DFT results

product adduct in the gas-phase ligand-exchange reaction of InF3 with SiH2Cl2 to give InHF2 and SiHCl2F, singlet by ωB97X-D3(BJ) => interatomic distance R(In-F) for the bond cleaved during the reaction 2.37 Å, Mayer bond order for the indium–fluorine bond that undergoes cleavage in the reaction 0.14, interatomic distance R(Si-H) for the bond cleaved during the reaction 4.71 Å, Mayer bond order for the silicon–hydrogen bond that undergoes cleavage in the reaction 0.00, indium–hydrogen distance for the bond that the reaction forms 1.68 Å, In-H Mayer bond order (bond formed by the reaction) 0.97